First-principles data

We ran r2SCAN+rVV10 on the (111) surface of monoclinic La2C2Te [C2/m] and found that its surface energy σ is 0.7 J/m2.
We ran DFT (PBE) on the (100) surface of Heusler InCu2Y and found that its surface energy σ is 1.2 J/m2.
When the (111) surface of cubic In3Pa [Pm-3m] is calculated with r2SCAN+rVV10, the surface energy σ is 1.1 J/m2.
When the (0001) surface of hexagonal CdPt2Cs [P6_3/mmc] (another termination) is calculated with DFT (PBE), the surface energy σ is 0.4 J/m2.